r2SCAN ΔSCF run on zinc-blende GaSb in F-43m, vacancy of Ga next to interstitial H, charge -2, atom: Sb with 3 Ga at 2.63 to 2.64 Å, 2.3 Å from the defect (remark: such values missed their lab check, which had only other elements; one k-point can split like atoms by about 0.3 eV) finished: Sb 3d core-level binding energy shift from the defect-free crystal = -0.93 eV, Sb 3d initial-state CLS vs. defect-free bulk = -0.91 eV, final-state term of the Sb 3d CLS (referenced to the defect-free bulk) = -0.02 eV